[r2SCAN+rVV10] F/O/Ir(111) with θ_O = 0.25 ML (fcc, 2×2) and 15.7 F nm⁻², 1.02 nm² surface cell (remark: a rebuilt layer, which a real surface needn't reach; this method missed its lab check on level shifts): work function (WF) = 8.34 eV, work function shift with respect to the unmodified surface = 2.58 eV
[PBEsol on rescaled r2SCAN geometries] TaC (Fm-3m), free-standing 0.44 nm diameter [100] nanowire, 6 atoms per repeat, as Ta3C3 (remark: this method missed its lab check on elements' work functions): WF = 3.92 eV
[rev-vdW-DF2] adlayer of NiCp on Al-terminated Ni2Al3(10-11), surface cell area 1.93 nm²: eΦ at an adsorbate coverage of 0.5 per nm² = 3.70 eV, average Bader charge per adsorbate at a coverage of 0.5 nm⁻² = -1.77 e, eΦ at an adsorbate coverage of 1.0 per nm² = 3.60 eV, average Bader charge per adsorbate at a coverage of 1.0 nm⁻² = -1.78 e, eΦ at an adsorbate coverage of 1.6 per nm² = 3.53 eV, average Bader charge per adsorbate at a coverage of 1.6 nm⁻² = -1.78 e
[r2SCAN+rVV10] Au(100) surface carrying 5.9 adsorbed iodine atoms per nm², with no termination before adsorption, 1.34 nm² surface cell (remark: this method missed its lab check on level shifts): work function (WF) = 5.33 eV, work function shift with respect to the unmodified surface = 0.21 eV
[DFT (PBEsol)] cobalt aluminide (#221), free-standing [100] nanowire (d = 2.11 nm), 88-atom Al44Co44 repeat unit (remark: this method missed its lab check on elements' work functions): WF = 4.48 eV
[r2SCAN meta-GGA] osmium (#194), free-standing (0001) slab, 0.65 nm thick,, thickness: 3 atomic layers, adsorbate: Cl (ordered, top side only), coverage: 7.7 atoms/nm² (remark: this method missed its lab check on elements' work functions): average work function of the top and bottom surfaces = 5.39 eV
[RPBE//r2SCAN+rVV10] W(110) surface carrying 4.7 adsorbed bromine atoms per nm², with no termination before adsorption, 0.85 nm² surface cell (remark: r2SCAN+rVV10 missed its lab check on level shifts): work function (WF) = 4.07 eV, work function shift with respect to the unmodified surface = -0.57 eV
[rev-vdW-DF2] surface-bound NH on the (100) facet of rhodium, surface cell area 1.16 nm² (remark: the surface itself rearranges; lies above a mixture of thinner and denser layers in rev-vdW-DF2): eΦ at an adsorbate coverage of 10.3 per nm² = 3.08 eV, average Bader charge per adsorbate at a coverage of 10.3 nm⁻² = -0.56 e
[r2SCAN meta-GGA] tantalum disilicide (#180), free-standing (0001) slab, 1.75 nm thick,, number of atomic layers N = 8 (remark: this method missed its lab check on elements' work functions): WF = 4.20 eV
[RPBE on rescaled r2SCAN geometries] hafnium nitride (#225), free-standing (110) slab, 0.48 nm thick,, number of atomic layers N = 3 (remark: this method missed its lab check on elements' work functions): WF = 3.62 eV
[r2SCAN+rVV10] initially bare ZrN(100) after substitution of 7.2 N per nm², each by 2 O, 0.84 nm² surface cell (remark: a rebuilt layer, which a real surface needn't reach): work function (WF) = 3.34 eV, work function shift with respect to the unmodified surface = 1.05 eV
[PBEsol on rescaled r2SCAN geometries] palladium silicide (#189), free-standing [2-1-10] nanowire (d = 0.87 nm), 27-atom Pd18Si9 repeat unit (remark: this method missed its lab check on elements' work functions; partly reconstructed from the ideal cut): WF = 4.48 eV
[RPBE on rescaled r2SCAN geometries] TiSi (Pnma), free-standing 1.02 nm diameter [100] nanowire, 36 atoms per repeat, as Ti18Si18 (remark: this method missed its lab check on elements' work functions): WF = 3.84 eV
[r2SCAN on rescaled PBEsol geometries] cobalt (#225), free-standing [100] nanowire (d = 1 nm), 26 atoms per unit cell (remark: this method missed its lab check on elements' work functions): WF = 4.04 eV
[r2SCAN meta-GGA] hafnium disilicide (#63), free-standing (110) slab, 0.83 nm thick,, 14-atomic-layer slab with two Si-terminated surfaces, each cleaved 0.38 Å above the underlying Si layer (remark: this method missed its lab check on elements' work functions): WF = 5.10 eV
[RPBE on rescaled r2SCAN geometries] zirconium disilicide (#63), free-standing [001] nanowire (d = 0.59 nm), 6-atom Zr2Si4 repeat unit (remark: this method missed its lab check on elements' work functions): WF = 4.04 eV
[rev-vdW-DF2] CH* on Al/Cu-terminated θ-CuAl2(101), surface cell area 1.41 nm²: eΦ at an adsorbate coverage of 0.7 per nm² = 4.53 eV, average Bader charge per adsorbate at a coverage of 0.7 nm⁻² = -1.97 e, eΦ at an adsorbate coverage of 2.1 per nm² = 4.35 eV, average Bader charge per adsorbate at a coverage of 2.1 nm⁻² = -1.93 e
[RPBE on rescaled r2SCAN geometries] tantalum arsenide (#109), free-standing [110] nanowire (d = 1.62 nm), 58-atom Ta29As29 repeat unit (remark: this method missed its lab check on elements' work functions; partly reconstructed from the ideal cut; a lower structure may have been missed): WF = 4.37 eV
[PBEsol on rescaled r2SCAN geometries] Al3Cu2 (#164), free-standing (10-10) slab, 1.84 nm thick,, 16-layer slab, Al-terminated on both sides (remark: this method missed its lab check on elements' work functions): WF = 4.33 eV
[RPBE//r2SCAN+rVV10] Al(100) surface carrying 12.6 adsorbed iodine atoms per nm², with no termination before adsorption, 1.27 nm² surface cell (remark: a lower structure may exist; a rebuilt layer, which a real surface needn't reach; r2SCAN+rVV10 missed its lab check on level shifts): work function (WF) = 5.12 eV, work function shift with respect to the unmodified surface = 0.89 eV
[RPBE//r2SCAN+rVV10] O-exchanged, initially bare NbN(100) (1.3 N nm⁻² replaced), 0.78 nm² surface cell (remark: a rebuilt layer, which a real surface needn't reach): work function (WF) = 3.72 eV, work function shift with respect to the unmodified surface = 0.72 eV
[PBEsol on rescaled r2SCAN geometries] iridium monosilicide (#62), free-standing (101) slab, 0.83 nm thick,, 12 atomic layers thick, Ir surface and Si subsurface layers on each side, 0.21 Å apart before relaxation (remark: this method missed its lab check on elements' work functions): WF = 4.72 eV
[rev-vdW-DF2] NH2* on Si/Ti-terminated Ti5Si3(0001), surface cell area 1.44 nm² (remark: the program warned about an electronic state): eΦ at an adsorbate coverage of 6.9 per nm² = 3.11 eV, average Bader charge per adsorbate at a coverage of 6.9 nm⁻² = -0.65 e, eΦ at an adsorbate coverage of 8.3 per nm² = 2.71 eV, average Bader charge per adsorbate at a coverage of 8.3 nm⁻² = -0.69 e, eΦ at an adsorbate coverage of 9.7 per nm² = 2.81 eV, average Bader charge per adsorbate at a coverage of 9.7 nm⁻² = -0.69 e
[r2SCAN meta-GGA] AlPt (#198), free-standing (100) slab, 1.22 nm thick,, film of 10 atomic layers, two mixed Al/Pt surfaces cut 0.92 Å above the underlying Al/Pt layer, top surface covered with an ordered hydrogen adlayer of 4.2 atoms nm⁻² (remark: this method missed its lab check on elements' work functions): average work function of the top and bottom surfaces = 4.71 eV
[RPBE on rescaled r2SCAN geometries] HfAl3 (#139), free-standing (001) slab, 2.88 nm thick,, D0₂₂ phase, N = 13 layers, double-sided Al termination (remark: this method missed its lab check on elements' work functions): WF = 4.19 eV
[RPBE//r2SCAN+rVV10] restructured C54 TiSi2(001) with 5.1 F nm⁻² adsorbed on the initially bare surface, 1.57 nm² surface cell (remark: a rebuilt layer, which a real surface needn't reach): work function (WF) = 5.82 eV, work function shift with respect to the unmodified surface = 1.52 eV
[PBEsol on rescaled r2SCAN geometries] purple plague (#225), free-standing (110) slab, 1.7 nm thick,, number of atomic layers N = 8 (remark: this method missed its lab check on elements' work functions): WF = 4.60 eV
[RPBE//r2SCAN+rVV10] Ru(0001) surface carrying 11.9 adsorbed iodine atoms per nm², with no termination before adsorption, 0.76 nm² surface cell (remark: a rebuilt layer, which a real surface needn't reach; r2SCAN+rVV10 missed its lab check on level shifts): work function (WF) = 5.54 eV, work function shift with respect to the unmodified surface = 0.75 eV
[r2SCAN+rVV10] initially bare CoSi2(111), ending in a Si-Co-Si trilayer, after adsorbing 8.2 Br per nm², 1.10 nm² cell: work function (WF) = 5.58 eV, work function shift with respect to the unmodified surface = 0.24 eV
[r2SCAN meta-GGA] PtAl2 (Fm-3m), free-standing 0.76 nm diameter [110] nanowire, 11 atoms per repeat, as Al7Pt4 (remark: this method missed its lab check on elements' work functions; magnetic here, unlike the bulk, perhaps spuriously): WF = 4.27 eV
[r2SCAN+rVV10] initially bare Pd(100), after adsorbing 6.6 Cl per nm², 1.21 nm² cell (remark: its electronic state is in doubt; r2SCAN+rVV10's magnetism here may be an artefact; this method missed its lab check on level shifts): work function (WF) = 5.68 eV, work function shift with respect to the unmodified surface = 0.55 eV
[r2SCAN on rescaled PBEsol geometries] Ni (Fm-3m), free-standing 1.73 nm thick (100) film, 10 atomic layers (remark: this method missed its lab check on elements' work functions): WF = 4.96 eV